* orthorhombic Al$_3$NdSrO$_7$ (Cmm2): r²SCAN formation energy -3.42 eV/atom
* hexagonal Al$_6$Sr$_2$Ba (P6/mmm): r²SCAN formation energy -0.26 eV/atom
* monoclinic CrBiSe$_3$ (P2$_1$/m): r2SCAN+rVV10 formation energy -0.58 eV/atom
* tetragonal Bi$_4$ZnPd$_{15}$ (P4/mmm): r²SCAN formation energy -0.26 eV/atom
* CaAl3 (R-3m): r²SCAN formation energy -0.26 eV/atom
* cubic ZrOSe (P2$_1$3): r²SCAN formation energy -2.63 eV/atom
* rhombohedral Sn$_4$AuCo$_2$ (R$\bar{3}$m): r²SCAN formation energy 0.01 eV/atom
* rhombohedral Zn$_4$CsSb$_3$O$_{12}$ (R3): r²SCAN formation energy -1.66 eV/atom
* orthorhombic IrSrGe$_2$ (Cmcm): r²SCAN formation energy -0.66 eV/atom
* hexagonal Ir$_3$LaGe$_2$ (P6/mmm): r²SCAN formation energy -0.72 eV/atom
* Zr4FeRh3 (P4/mmm): r²SCAN formation energy -0.63 eV/atom
* orthorhombic ZrCoCuS$_4$ (Imma): r²SCAN formation energy -0.96 eV/atom
* orthorhombic IrRhCuS$_4$ (Imma): r²SCAN formation energy -0.54 eV/atom
* tetragonal Mn$_2$TaTi (P4/mmm): r²SCAN formation energy -0.12 eV/atom
* TmHO (F-43m): r²SCAN formation energy -2.58 eV/atom
* monoclinic Ti$_3$Zr$_2$ScN$_6$ (C2/m): r²SCAN formation energy -1.95 eV/atom
* orthorhombic HfO$_2$ (Pmn2$_1$): r²SCAN formation energy -3.76 eV/atom; vs expt.: HfO2 (phase not stated): formation enthalpy -1118 kJ/mol
* orthorhombic GaRu$_2$Ca$_2$ (Immm): r²SCAN formation energy -0.23 eV/atom
* tetragonal IrRh$_6$Fe (P4/mmm): r²SCAN formation energy -0.06 eV/atom
* Au2GaBi (Pmmn): r²SCAN formation energy -0.09 eV/atom
* tetragonal AuRh$_2$Sc$_3$ (P4/mmm): r²SCAN formation energy -0.98 eV/atom
* orthorhombic Sn$_2$MgY$_2$ (Immm): r²SCAN formation energy -0.67 eV/atom
* monoclinic C$_{14}$H$_{13}$N$_3$O$_3$ (Cc): r2SCAN+rVV10 formation energy -0.15 eV/atom
* tetragonal Ga$_2$PtLaGe (I4mm): r²SCAN formation energy -0.93 eV/atom
* cubic InRhNiY (F$\bar{4}$3m): r²SCAN formation energy -0.54 eV/atom
* orthorhombic PdRh$_4$V$_3$ (Pmma): r²SCAN formation energy -0.35 eV/atom
* C12H14ClNO2S (P-1): r2SCAN+rVV10 formation energy -0.19 eV/atom
* Pt2SbS6 (C2/m): r2SCAN+rVV10 formation energy -0.34 eV/atom
* tetragonal BiPd$_7$As$_2$ (I4/mmm): r²SCAN formation energy -0.33 eV/atom
* Ca8In2Ga (C2/m): r²SCAN formation energy -0.40 eV/atom
* Cu4 Er1 Pd1 (No. 216): r²SCAN formation energy -0.39 eV/atom
* orthorhombic MoTa$_2$ (Cmcm): r²SCAN formation energy -0.15 eV/atom